DFT results

1. chalcostibite copper antimony disulfide, (010) surface, 7.7 Å film: PBE+D3 (remark: doubtful: it includes the strain energy of another functional's geometry) surface formation energy 0.46 J m-2
2. rammelsbergite (NiAs2) [Pnnm], (100) surface, 9.3 Å film: PBE surface formation energy 1.17 J m-2
3. D023 ZrAl3 [I4/mmm], (100) surface, 4.0 Å film: SevenNet-l3i5 (machine-learned potential) surface formation energy 1.52 J m-2
4. L10 PdPt, (101) surface, 9.0 Å film: PBEsol surface formation energy 1.77 J m-2
5. orthorhombic tridymite (silicon dioxide) [C222_1], (110) surface, 13.2 Å film: MACE-MPA-0 (machine-learned potential) surface formation energy 1.69 J m-2; vs experiment: SiO2 (phase not stated): mean surface energy 0.307 J/m² (silica)
6. TiAg [P4/nmm], (100) surface, 7.1 Å film: r2SCAN surface formation energy 1.81 J m-2
7. Ga2AlAsSb2 [P3m1], (11-20) surface, 8.5 Å film: PBE (remark: doubtful: it includes the strain energy of another functional's geometry) surface formation energy 0.48 J m-2
8. SrLaI4 [C2/c], (001) surface, 6.2 Å film: PBEsol (remark: doubtful: it includes the strain energy of another functional's geometry) surface formation energy 0.31 J m-2
9. GeSiCSn [R3m], (11-20) surface, 7.5 Å film: PBE surface formation energy 1.03 J m-2
10. brookite titania, (010) surface, 13.9 Å film: Buckingham (force field) surface formation energy 2.18 J m-2; vs experiment: TiO2 (brookite, Pbca): mean surface energy 1 J/m² (calorimetry)
11. MnFe [P4/mmm], (110) surface, 8.6 Å film: PBE (remark: doubtful: it includes the strain energy of another functional's geometry) surface formation energy 3.43 J m-2
12. ZrTaIr2Si2 [Pmn2_1], (100) surface, 5.8 Å film: MACE-MPA-0 (machine-learned potential) surface formation energy 2.54 J m-2